{"formula": "Pt₃Ag₅", "sg": "P4/mmm", "xc": "PBEsol", "calculated band gap [eV]": 0.0}
{"formula": "Mg₄Pb₃S₆Se", "sg": "R3m", "xc": "HSE06", "calculated band gap [eV]": 1.5}
{"formula": "Ir2ZnAl", "sg": "Pm-3m", "xc": "WC", "calculated band gap [eV]": 0.0}
{"formula": "ScGe₂SbTe₅", "sg": "P3m1", "xc": "GW (G0W0@HSE06)", "calculated band gap [eV]": 0.7}